When one impact of a neutral 25 eV Ar atom on Si(100)-(2×1), with one OH and one H on each dimer, and every OH on the same side of the row, after 3.4 exchanges per nm² of OH for Cl (projectile launched perpendicular to the surface, aimed to miss chlorine at height 1.9 Å by 1.39 Å and silicon at depth 0.1 Å by 1.74 Å, 0 K substrate, negative depths lie above the highest host atom) is calculated with r²SCAN molecular dynamics (remark: one trajectory, not a mean), the distance from the projectile to the nearest atom at 1.2 fs is 3.70 Å, the distance from the projectile to the nearest atom at 7.1 fs is 3.10 Å, the distance from the projectile to the nearest atom at 13 fs is 2.55 Å, the distance from the projectile to the nearest atom at 19.1 fs is 2.08 Å, the distance from the projectile to the nearest atom at 25.9 fs is 1.90 Å and the distance from the projectile to the nearest atom at 33.3 fs is 2.26 Å. When one impact of a neutral 50 eV Ar atom on initially bare TiN(100), after adding 8.4 Cl per nm² (incident along the normal, aimed at a point 0.1 Å from the highest atom, which is Cl, on a line that passes 0.10 Å from Cl 2.2 Å above the top and 0.10 Å from Ti at the top, slab at 0 K, depths below the host's highest atom, negative above it) is calculated with r²SCAN molecular dynamics (remark: one trajectory, not a mean), the distance from the projectile to the nearest atom at 45.4 fs is 2.76 Å, the distance from the projectile to the nearest atom at 70 fs is 2.80 Å, the distance from the projectile to the nearest atom at 94.6 fs is 3.06 Å, the distance from the projectile to the nearest atom at 119.5 fs is 3.26 Å, the distance from the projectile to the nearest atom at 164 fs is 3.79 Å and the distance from the projectile to the nearest atom at 186.5 fs is 4.06 Å. We ran r²SCAN molecular dynamics on one impact of a neutral 50 eV Ar atom on hydroxylated α-Al2O3(0001), with 15.3 bridging OH per nm² (incident along the normal, on a line that passes 1.44 Å from H 0.8 Å above the top and 0.95 Å from O at the top, slab at 0 K, depths below the host's highest atom, negative above it) (remark: one trajectory, not a mean) and found that its distance from the projectile to the nearest atom at 0.8 fs is 2.98 Å, its distance from the projectile to the nearest atom at 5 fs is 2.43 Å, its distance from the projectile to the nearest atom at 9.2 fs is 1.97 Å, its distance from the projectile to the nearest atom at 13.4 fs is 1.75 Å, its distance from the projectile to the nearest atom at 17.8 fs is 1.57 Å and its distance from the projectile to the nearest atom at 18.7 fs is 1.58 Å. We ran r²SCAN molecular dynamics on one impact of a neutral 25 eV Ar atom on α-quartz SiO2(0001) with 9.7 geminal silanols per nm² (normally incident, impact parameters 1.53 Å (O, at the top) and 1.77 Å (H, 0.1 Å below the top), 0 K, depth zero at the highest host atom, positive inward, negative outward) (remark: one trajectory, not a mean) and found that its distance from the projectile to the nearest atom at 33.9 fs is 1.76 Å, its distance from the projectile to the nearest atom at 46.9 fs is 2.41 Å, its distance from the projectile to the nearest atom at 106 fs is 2.24 Å, its distance from the projectile to the nearest atom at 163.2 fs is 2.55 Å, its distance from the projectile to the nearest atom at 212.1 fs is 2.01 Å and its distance from the projectile to the nearest atom at 248.9 fs is 3.57 Å.